DFT results

With r2SCAN meta-GGA, we obtain for C on Si's site next to Sc on Si's site in 4H-SiC [P63mc] (4H polytype, charge -1, C1 symmetry, local vibrational mode: the 4th highest of 5, mostly of atoms other than the defect's C, in a phonon gap) a fractional contribution to the mode kinetic energy from one C neighbor 1.60 Å from the defect's C of 0.42, a fraction of the mode's kinetic energy on one C atom 1.71 Å from the defect C (larger fraction of 2 such atoms) of 0.11, a fractional contribution to the mode kinetic energy from the lesser contributor of 2 carbon atoms 1.71 Å from the defect's carbon of 0.10, a fractional contribution to the mode kinetic energy from one C neighbor 1.65 Å from the defect's C of 0.09 and a fractional contribution to the mode kinetic energy from a Sc atom in the neighbourhood of the defect of 0.04.
Calculations on a native phosphorus interstitial in zinc-blende GaP [F-43m, no. 216] (charge 0, Cs symmetry, local vibrational mode: the highest of 3 found about its light atoms, mainly a stretch of P-P) with r2SCAN meta-GGA yield a KE(defect P)/KE(mode) of 0.51, a fractional contribution to the mode kinetic energy from one P neighbor 2.10 Å from the defect's P of 0.45, a fractional contribution to the mode kinetic energy from a Ga neighbour 2.22 Å away from the P of the defect of 0.02 and a vibration angle of the defect's P atom from a ⟨111⟩ direction of 17 deg.
With r2SCAN meta-GGA, we obtain for carbon replacing nitrogen complexed with carbon replacing nitrogen in wurtzite AlN (charge +4, Cs symmetry, local vibrational mode: the only one, mainly a stretch of C-C) a fraction of the mode's kinetic energy on the other of the two defect C atoms of 0.51, a mode kinetic energy fraction on one of the two defect C atoms of 0.49 and a vibration angle from the c-axis for the other defect C atom of 37 deg.
Calculations on manganese replacing gallium complexed with boron replacing gallium in wurtzite GaN (charge +1, C1 symmetry, local vibrational mode: the 5th highest of 10, in a phonon gap) with r2SCAN meta-GGA yield a proportion of the vibrational mode's kinetic energy carried by an N neighbour 1.65 Å away from the B of the defect (greater share of 2 such neighbours) of 0.27, a proportion of the vibrational mode's kinetic energy carried by an N neighbour 1.67 Å away from the B of the defect (greater share of 2 such neighbours) of 0.24, a KE(defect B)/KE(mode) of 0.11, a fractional contribution to the mode kinetic energy from a N atom in the neighbourhood of the defect of 0.09, a mode kinetic energy fraction on N at 1.67 Å from the defect B atom (lower value of 2 such neighbors) of 0.07 and a mode kinetic energy fraction on N at 1.65 Å from the defect B atom (lower value of 2 such neighbors) of 0.03.
With r2SCAN meta-GGA, we obtain for P on Si's site next to Ti on Hf's site in HfSiO4 [I41/amd] (charge -1, Cs symmetry, local vibrational mode: the only one, mainly a stretch of O-P) (remark: may lie within the host's longitudinal optical band) a mode kinetic energy fraction on O at 1.51 Å from the defect's P of 0.55, a KE(defect P)/KE(mode) of 0.30 and an angle between the c axis and the displacement of the defect P atom of 59 deg.
With r2SCAN meta-GGA, we obtain for a hydrogen interstitial defect complexed with titanium replacing hafnium in ordered Hf0.5Zr0.5O2 [Pc, no. 7] (polar orthorhombic phase, Hf and Zr in alternate (001) planes, charge -3, C1 symmetry, local vibrational mode: the 2nd highest of 3) a KE(defect H)/KE(mode) of 0.98.
Calculations on a native oxygen interstitial complexed with titanium replacing zirconium in baddeleyite (ZrO2) (charge +1, C1 symmetry, local vibrational mode: the only one, mainly a stretch of O-O) with r2SCAN meta-GGA yield a fraction of the mode's kinetic energy on one O atom 1.38 Å from the defect O atom of 0.52 and a KE(defect O)/KE(mode) of 0.47.
With r2SCAN meta-GGA, we obtain for a substitutional nitrogen dopant complexed with a substitutional nitrogen dopant in Ge-I (at the measured lattice, charge 0, D3d symmetry, local vibrational mode: the 3rd highest of 3) (remark: the cell may be too small) a mode kinetic energy fraction on one of the two defect N atoms of 0.24, a fraction of the mode's kinetic energy on the other of the two defect N atoms of 0.23, a kinetic energy fraction of the mode localised on the largest contributor of the 6 Ge neighbours at 1.95 Å from the defect N of 0.06, a fraction of the mode's kinetic energy on a Ge atom 1.95 Å from the defect's N atom (2nd largest fraction among 6 such atoms) of 0.06, a 3rd largest fractional contribution to the mode kinetic energy among the 6 Ge neighbors 1.95 Å away from the N of the defect of 0.06 and a kinetic energy fraction of the mode localized on the 4th largest contributor of the 6 Ge neighbors at 1.95 Å from the defect N of 0.06.
With r2SCAN meta-GGA, we obtain for C on O's site next to Y on Hf's site in monoclinic HfO2 [P21/c] (charge +2, at a 3-fold site of O, C1 symmetry, local vibrational mode: the 2nd highest of 2, mainly a stretch of O-C) a KE(defect C)/KE(mode) of 0.62, a mode kinetic energy fraction on O at 1.43 Å from the defect's C of 0.28 and a mode kinetic energy fraction on O at 1.37 Å from the defect's C of 0.03.
Calculations on an oxygen monovacancy complexed with beryllium replacing gallium in β-Ga2O3 (charge -1, at a 6-fold site of Ga and a 3-fold site of O, C1 but nearly Cs symmetry, local vibrational mode: the highest of 2) with r2SCAN meta-GGA yield a KE(defect Be)/KE(mode) of 0.67, a proportion of the vibrational mode's kinetic energy carried by an O neighbour 1.57 Å away from the Be of the defect (greater share of 2 such neighbours) of 0.14 and a mode kinetic energy fraction on O at 1.57 Å from the defect Be atom (lower value of 2 such neighbors) of 0.13.
Calculations on silicon replacing lanthanum complexed with nitrogen replacing oxygen in hexagonal La2O3 [P-3m1, no. 164] (charge 0, at a 4-fold site of O, C1 but nearly Cs symmetry, local vibrational mode: the 3rd highest of 5) with r2SCAN meta-GGA yield a proportion of the vibrational mode's kinetic energy carried by an O neighbour 1.68 Å away from the Si of the defect (greater share of 2 such neighbours) of 0.34, a mode kinetic energy fraction on O at 1.68 Å from the defect Si atom (lower value of 2 such neighbors) of 0.28, a mode kinetic energy fraction on O at 1.70 Å from the defect's Si of 0.20, a KE(defect Si)/KE(mode) of 0.10 and a KE(defect N)/KE(mode) of 0.07.
Calculations on boron replacing gallium complexed with an arsenic-on-gallium antisite defect in zinc-blende GaAs [F-43m, no. 216] (charge 0, Cs symmetry, local vibrational mode: the 2nd highest of 3) with r2SCAN meta-GGA yield a KE(defect B)/KE(mode) of 0.93, a mode kinetic energy fraction on As at 2.14 Å from the defect's B of 0.03 and a vibration angle of the defect's B atom from a ⟨100⟩ direction of 13 deg.